Simulation summary

Task: estimate the DFT (r2SCAN) result for Pb3ZnNb2O9 (lead zinc niobate) (Cm, monoclinic).
Answer: net moment 0.00 μB/atom

Q: What does DFT (r2SCAN) give for Y6GaSi2 (Immm)?
A: The net moment is 0.00 μB/atom.

Q: What does r2SCAN+rVV10 give for Bi2In2Te5 (P-3m1, trigonal)?
A: The net moment is 0.00 μB/atom.

Task: estimate the HSE06+D3 result for BaZn2As2 (Pnma, orthorhombic).
Answer: net moment 0.00 μB/atom

Q: What does DFT (r2SCAN) give for LiAlS2 (lithium aluminum disulfide) (I-42d, tetragonal)?
A: The net moment is 0.00 μB/atom.

Task: estimate the DFT (r2SCAN) result for Fe3Zn5 (P4/mmm, tetragonal).
Answer: net moment 1.01 μB/atom

Q: What does r2SCAN+rVV10 give for Cs2NaScI6 (Fm-3m)?
A: The net moment is 0.00 μB/atom.

Task: estimate the DFT (r2SCAN) result for YNiAl4 (Cmcm, orthorhombic).
Answer: net moment 0.00 μB/atom

Q: What does DFT (r2SCAN) give for Ba2Sc2O5 (Ima2, orthorhombic)?
A: The net moment is 0.00 μB/atom.

Q: What does revTPSS give for CaFe2Si2 (I4/mmm, tetragonal)?
A: The net moment is 0.41 μB/atom.

Q: What does DFT (r2SCAN) give for TbFe2B2 (I4/mmm, tetragonal) (remark: 4f moments left out; the magnetic order is undecided)?
A: The net moment is 0.00 μB/atom.

Q: What does r2SCAN+rVV10 give for La3ZnSi2 (Pnma, orthorhombic)?
A: The net moment is 0.16 μB/atom.

Q: What does r2SCAN+rVV10 give for luzonite Cu3AsS4?
A: The net moment is 0.00 μB/atom.

Task: estimate the DFT (r2SCAN) result for Sc2Mo (I4/mmm).
Answer: net moment 0.00 μB/atom

Q: What does DFT (r2SCAN) give for HfMn2 (P6_3/mmc, hexagonal)?
A: The net moment is 0.00 μB/atom.

Task: estimate the DFT (r2SCAN) result for ScPtGe (Pnma, orthorhombic).
Answer: net moment 0.00 μB/atom

Q: What does DFT (r2SCAN) give for KYBeF6 (P2_1/m, monoclinic)?
A: The net moment is 0.00 μB/atom.

Task: estimate the r2SCAN+rVV10 result for Ag3Pb2Cl7 (Cmc21).
Answer: net moment 0.00 μB/atom

Q: What does DFT (r2SCAN) give for Fe8Co (I4/mmm, tetragonal)?
A: The net moment is 2.56 μB/atom.

Q: What does r2SCAN+rVV10 give for Ti2C (dititanium carbide) (Fd-3m, cubic)?
A: The net moment is 0.00 μB/atom.

Q: What does DFT (r2SCAN) give for Fe8Zn (I4/mmm)?
A: The net moment is 2.34 μB/atom.

Task: estimate the DFT (r2SCAN) result for TaOs2 (Cmcm).
Answer: net moment 0.00 μB/atom

Task: estimate the r2SCAN+rVV10 result for KAgGeF6 (P312, trigonal).
Answer: net moment 0.00 μB/atom

Task: estimate the r2SCAN+rVV10 result for Ca2HgSe3 (Cc, monoclinic).
Answer: net moment 0.00 μB/atom